Simulation summary

## hexagonal SnBeSSe (P6̄m2, No. 187), at a pressure of 4 GPa
HSE06@PBE results
calculated bandgap: 0.83 eV